Simulation summary

crystal & symmetry & case & method & E$_{vac}$ − E$_{VBM}$ [eV] \\
\hline
CsGa$_{5}$Sb$_{6}$ (cesium gallium antimonide) & P4$_{2}$/nnm & (001) slab & r²SCAN+rVV10 & 1.72 \\